Calculated properties

akimotoite (MgO<sub>3</sub>Si) [R-3], (11-20) surface, 7.1 Å thick film; PBEsol (remark: doubtful: it includes the strain energy of another functional's geometry); surface energy per unit area: 1.52 J/m²
L12 La3In [Pm-3m], (111) surface, 5.9 Å film; r²SCAN; surface energy per unit area: 0.77 J/m²
löllingite (As<sub>2</sub>Fe), (010) surface, 15.0 Å thick film; PBEsol (remark: doubtful: it includes the strain energy of another functional's geometry); surface energy per unit area: 1.64 J/m²
TeZn(110) surface, 13.1 Å thick film; WC (remark: doubtful: it includes the strain energy of another functional's geometry); surface energy per unit area: 0.40 J/m² [lab value: surface energy 0.56 J/m² ((110) face, fracture energy, fracture experiments)]
monoclinic Ga<sub>2</sub>O<sub>3</sub>(100) surface, 12.1 Å thick film; SevenNet-0 (machine-learned potential); surface energy per unit area: 0.45 J/m²
CoPW(001) surface [Pnma], 6.7 Å thick film; PET-OMat-S (machine-learned potential); surface energy per unit area: 2.36 J/m²
C<sub>2</sub>HfZr(110) surface [P4/mmm], 9.4 Å thick film; LDA (remark: doubtful: it includes the strain energy of another functional's geometry); surface energy per unit area: 2.08 J/m²
ReRu [P-3m1], (10-10) surface, 4.8 Å film; PET-OMat-S (machine-learned potential); surface energy per unit area: 2.75 J/m²